Sn2Pb3S2Te3 [Cm] by mTASK => theoretical widest gap near the Fermi level 0.762 eV, theoretical gap between filled and empty levels 0.762 eV
CsCl-type uranium monoantimonide, (110) face, film thickness 15.6 Å by DFT (r2SCAN) => work function 3.93 eV
Ag3BrI2 [Imm2], (010) face, film thickness 13.5 Å by DFT (r2SCAN) => mean distance to the nearest neighbour 2.722 Å, distance between the film's outermost nuclei 11.49 Å, shortest distance between two atoms 2.682 Å
SnBaS3 [Pnma], (010) face, film thickness 3.9 Å by MACE-MPA-0 (machine-learned potential) => surface energy 0.13 J/m2
ordered Sc0.5Al0.5N [P4mm], neutral Al_Sc (site 1 of 3), 48 atoms per supercell, pure elements as reference by MACE-MPA-0+D3(BJ) (machine-learned potential) => formation energy 1.06 eV
NiYSi [I41md], neutral V_Ni, calculated in a cell of 30 atoms by BEEF-vdW => density of states within about 0.4 eV of the Fermi level 0.718 states/eV per atom
diiron trioxide (Fe2O3), (100)-oriented slab, ≈10 Å thick, Fe → V substitution at the outermost Fe sites by DFT (PBEsol) => work function 5.25 eV
Mg2Ga10B3N3P12 [Cm], far pair by DFT (r2SCAN) (remark: doubtful) => net spin moment of the cell 0.498 μB, largest spin moment on one atom 0.058 μB
hexagonal trinickel nitride by HISS => density of states within about 0.4 eV of the Fermi level 0.351 states/eV per atom
ordered Cd0.5Zn0.5Te [P3m1], Sb_Te (next to 1 Cd and 3 Zn), site fraction 1/18 by hybrid DFT (HSE06) => theoretical widest gap near the Fermi level 1.608 eV, theoretical gap between filled and empty levels 0.000 eV
CdAuCsSe2 [C2/m], neutral Au_Cd, calculated in a cell of 30 atoms by DFT (r2SCAN) => mean outward shift of the defect site's first shell of neighbours -0.038 Å, largest shift of a host atom 0.146 Å
ZnCd2Se3 [P3m1], (11-20) face, film thickness 8.4 Å by DFT (PBEsol) => ionization potential 5.72 eV
GaIn5N6 [R3], neutral Ga_In (site 1 of 3), calculated in a cell of 24 atoms by hybrid DFT (HSE06) => theoretical widest gap near the Fermi level 0.994 eV, theoretical gap between filled and empty levels 0.994 eV
Ag3RbCs2As2 [R-3m] by DFT (PBEsol) => hole mass (harmonic mean over directions) 0.950 m_e, shear modulus (Hill average) 6.40 GPa, Young's modulus (Hill average) 17.50 GPa, elastic constant C11 33.57 GPa, elastic constant C12 12.05 GPa, elastic constant C13 16.51 GPa
K2HOBr [P21/m], (010) face, film thickness 6.3 Å by hybrid DFT (HSE06) => theoretical band gap 4.29 eV
CsNaZnS2, (001) film, about 8 Å thick (on the ordered crystal's own axes), with O for the outermost S by hybrid DFT (HSE06) => theoretical band gap 3.07 eV
ZnCuTi4 [P4/mmm], (110) face, film thickness 4.1 Å by DFT (PBEsol) => theoretical band gap 0.00 eV
Ge2Si5C [Cm], (010) face, film thickness 7.3 Å by HSEsol => theoretical smallest direct gap 0.915 eV
Ga2InAu4 [R-3m], (10-11) face, film thickness 7.3 Å by DFT (PBEsol) => work function 4.70 eV
Au5Ti3 [P4/mmm], (110) face, film thickness 4.8 Å by DFT (r2SCAN) => density of states within about 0.2 eV of the Fermi level 0.758 states/eV per atom, spin polarisation near the Fermi level 6.30 %, largest spin moment on one atom 1.118 μB
ordered ZnS0.125Se0.875 [P3m1], neutral V_Zn (site 3 of 8), 48 atoms per supercell, pure elements as reference by DFT (PBEsol) => formation energy 3.17 eV
PbSnSe2 [R-3m], Br substituting for Se (next to 6 Pb), 1 in 16 by DFT (r2SCAN) => substitution energy 0.14 eV
In7Te10 [R32], Mo_In (site 1 of 3), site fraction 1/14 by DFT (r2SCAN) (remark: doubtful: a missing or small moment may come from starting with too little spin, or none) => substitution energy 3.35 eV
Ga2Ni2Ca [Fmmm] by r2SCAN-L => density of states within about 0.4 eV of the Fermi level 0.592 states/eV per atom
Ba2Sr4Bi3O2 [I4/mmm] by hybrid DFT (HSE06) => density of states within about 0.4 eV of the Fermi level 0.512 states/eV per atom
Ag2SrBa2 [P4/mbm] by rev-vdW-DF2 => density of states within about 0.4 eV of the Fermi level 0.785 states/eV per atom
ZnNi2Y [Pmma] by BEEF-vdW => density of states within about 0.4 eV of the Fermi level 0.707 states/eV per atom
Ga2PdPtLa [Cmme], Fe_Pt, site fraction 1/6 by MACE-MPA-0 (machine-learned potential) (remark: doubtful) => substitution energy 2.23 eV
La2O [P4/mmm], (110) face, film thickness 12.8 Å by BLYP => density of states within about 0.2 eV of the Fermi level 0.957 states/eV per atom
Fe2NiSe4 [C2/m] by DFT (PBEsol) => formation energy -0.32 eV/atom
Ba2Sr2SeTe3 [Cmmm] by LAK (remark: doubtful) => electron effective mass 0.40 m_e
KCoCl3 [P63/mmc], (10-10) surface, 17.7 Å film by DFT (r2SCAN) => ionization potential 5.45 eV